compound  space group  system  functional  median optical excitation energy [eV]  strain energy [meV/atom]  shear stress component [GPa]
calcium niobium vanadium oxide (CaNbVO6)  Cm  +4.5% shear strain between [010] and [100]  PBEsol  6.106  4.020  2.241